Within DFT (PBE), Sr2CaNSb (space group P4/mmm, no. 123) (remark: doubtful: it includes the strain energy of another functional's geometry) is found to have an energy of mixing from Ca3NSb and Sr3NSb in the Pm-3m structure of 14.09 meV/atom.